DFT results

SrAl2PbO6 (P4/mmm), at 1.5 GPa by DFT (r2SCAN) -> volume 11 Å³ per atom
ScB2P3 (Cmcm) by rev-vdW-DF2 -> volume 15 Å³ per atom